Within TPSS, Y2CdP2Br2 [R3m] is found to have a computed bandgap energy of 0.51 eV. Ge3N4 (germanium nitride) [I-43d] was studied in HSE06 hybrid DFT, where its computed bandgap energy equals 2.96 eV.